{"formula": "an As vacancy near the interface of pseudomorphic In0.5Al0.5As on In0.5Ga0.5As(001)", "case": "9.5 Å into the In0.5Ga0.5As from interface 2, at a site bonded to 2 Ga + 2 In", "xc": "HSE06 hybrid DFT", "remark": "one site in one model; one charge is only metastable; this method missed its lab check", "+2/+1 trap level above the In₀.₅Al₀.₅As valence band edge [eV]": -0.35, "E_c − E(+2/+1), In₀.₅Al₀.₅As [eV]": 1.68, "+1/0 trap level above the In₀.₅Ga₀.₅As valence band edge [eV]": 0.78, "E_c − E(+1/0), In₀.₅Ga₀.₅As [eV]": -0.26, "+1/0 trap level above the In₀.₅Al₀.₅As valence band edge [eV]": 1, "E_c − E(+1/0), In₀.₅Al₀.₅As [eV]": 0.33}